First-principles data

DFT-r2SCAN run on Au₂HgTe₂ (No. 59) (remark: doubtful) finished: near-Fermi-level density of states (DOS, window half-width ≈ 0.2 eV) = 0.403 states/eV per atom
mBEEF run on WC (No. 63), lattice fixed to that of WB finished: near-Fermi-level density of states (DOS, window half-width ≈ 0.2 eV) = 0.413 states/eV per atom, avg. Fermi velocity vF = 6.486 10⁵ m/s